Computed values

* ZnCaSbF in P4/nmm, (101) surface, Sb-terminated, with ZnF beneath: DFT-r2SCAN surface formation energy 0.54 J/m²
* CaCu5-type Ni5La, La–Ni antisite pair, charge: 0: DFT-r2SCAN formation energy of a close antisite pair 4.49 eV
* AlNa3H6 in P2_1/c, (010) surface, H-terminated, with H beneath, from the bulk band edges: DFT-HSE06 ionisation energy 5.69 eV
* Y2Se3 in Fddd, self-trapped hole polaron: r²SCAN+rVV10 (remark: no self-trapped carrier was found) polaron binding energy 0.00 eV
* CsCl-type AuMg, (110) surface, AuMg-terminated, with AuMg beneath: DFT-r2SCAN surface formation energy 0.92 J/m²
* hexagonal Nb5Si3, (0001) surface, terminated by half a layer of Nb, with Nb3Si3 beneath: DFT-r2SCAN outward shift δz of outer Nb atoms with respect to mid-slab -0.11 Å
* Nb3Te0.25Pb0.75 in Pm-3n, substitutionally disordered alloy: DFT-r2SCAN average Nb–Te bond length 2.95 Å, average Nb–Pb bond length 2.99 Å
* yavapaiite-type BaGeP2O8, (001) surface, terminated by half a layer of Ba, with O beneath, from the bulk band edges: DFT-HSE06 CBM depth below vacuum -1.59 eV
* CeGa2 in P6/mmm, (10-11) surface, ending in Ga over Ce: DFT-r2SCAN average surface stress (f_xx + f_yy)/2 (positive in tension) 0.8 N/m
* ordered Sb2Se0.75S2.25 in P-1, neutral S vacancy (VS), 2i, frac. coords. 0.48 0.81 0.21, μ_S at the S-rich limit: r²SCAN+rVV10 ΔE_f without atomic relaxation 2.15 eV, net moment change 0.0 Bohr magnetons
* PdP2 in C2/c, (100) surface, P-terminated, with Pd beneath: DFT-r2SCAN surface formation energy 1.14 J/m²
* NbBaSbO6 in P-31c, K atom occupying a Ba lattice site (KBa): r²SCAN with HSE06 band edges zero-phonon line for electron capture in charge state 0 3.25 eV, relaxation energy for electron capture in charge state 0 1.20 eV, avg. phonon energy (e⁻ capture at q = 0) 54 meV, classical ΔE_b for nonradiative electron capture at charge 0 0.88 eV, photoluminescence peak energy for radiative recombination of a conduction-band electron with the defect in charge state 0 2.05 eV, emission linewidth at room temperature for electron capture by the 0 charge state 0.68 eV
* Ir4TbB4 in P4_2/n, (110) surface, terminated by half a layer of Tb, with B beneath: DFT-r2SCAN outward shift δz of outer Tb atoms with respect to mid-slab -0.36 Å
* ZnYAsO in P4/nmm, Cr atom occupying a Zn lattice site (CrZn), in the growth limit that most favours this defect: r²SCAN with HSE06 band edges (remark: further charges may be stable) E_f(q = +1, E_F = E_VBM) 0.32 eV, E_f(q = 0, E_F = E_VBM) 0.67 eV, E_f(q = -1, E_F = E_VBM) 1.21 eV, E_f(q = -2, E_F = E_VBM) 3.20 eV, E_f(q = -3, E_F = E_VBM) 5.28 eV
* Ga2MgS4 in C2/c, (110) surface, terminated by S (out of GaS), with Ga (out of GaS), S (out of GaS), Ga (out of GaS) and S beneath, from the bulk band edges: DFT-HSE06 CBM depth below vacuum 3.59 eV
* NdB3O6 in C2/c, Nd self-interstitial (Nd_i): r²SCAN with HSE06 band edges 0–0 transition energy for hole capture starting from charge state +2 4.15 eV, d_FC (hole capture, initial charge state +2) 0.97 eV, mean phonon energy ħω for hole capture at q = +2 68 meV, classical barrier for nonradiative hole capture in charge state +2 2.62 eV, free-to-bound emission peak (radiative hole capture, initial q = +2) 3.19 eV, free-to-bound emission linewidth at room temperature (hole capture in charge state +2) 0.65 eV